O at the fcc Ir Σ5 (310)[001] symmetric tilt GB, one solute atom per 0.94 nm² by PBEsol (remark: only its sign in r2SCAN was checked against measurements) → Rice-Wang change in the work of separation per solute atom (negative if embrittling) (solute at its most stable site on either fracture surface) -3.00 eV